1. LaAgOSe (space group P4/nmm): DFT-LDA calculated smallest valence-to-conduction band gap at the same k-point 1.049 eV
2. Al₇P₄As₃ (space group R3): GGA-PBEsol volume per atom 21 Å3/atom
3. Cd3ZnSe2Te2 (space group Pm), S substituting for Se (next to 3 Cd and 1 Zn), 1 in 8: HSE06 hybrid DFT calculated largest gap near EF 1.339 eV, calculated occupied-unoccupied gap 1.339 eV
4. Sc₈PTe₃S₃ (space group R3̄m), neutral nitrogen in an interstitial position, vs. pure elements, 30 atoms/cell: GGA-PBEsol formation enthalpy -1.7 eV